Sn substituting for Ga in InGaZnO4 (space group R3m) (1 in 4) was studied in GGA-PBEsol, where its cell length a equals 3.364 angstrom, its c lattice constant equals 26.01 angstrom, its average distance from the dopant site to its 5 nearest neighbors equals 2.039 angstrom and its relative change in volume per atom equals 3.682 %.

Within GGA-PBEsol, orthorhombic Nb₂WVO₈ (010) (space group Cmm2) (6.8 Å film) (remark: not the ground state; doubtful) is found to have a Fermi-level density of states of 0.389 states/eV per atom.

WMoS2Se2 (space group Pm) was studied in SevenNet-l3i5+D3(BJ) (machine-learned potential), where its formation enthalpy equals -0.80 eV atom⁻¹.

A neutral missing antimony atom (next to 6 Se) in rhombohedral GeSb₂Se₂Te₂ (space group R3m) (28-atom cell) was studied in rVV10, where its theoretical width of the largest electronic gap close to EF equals 0.295 eV and its theoretical HOMO-LUMO gap equals 0.000 eV.